antiferrodistortive strontium titanate, Nb replacing Ti, in the growth that favours it most | r2SCAN with HSE06 band edges (remark: further charges may be stable; By its imaginary polar vibration the perfect crystal would distort at 0 K, and these numbers are for the undistorted form) | formation energy with Fermi level at valence band top (charge +1): -3.25 eV | formation energy with Fermi level at valence band top (charge 0): 0.13 eV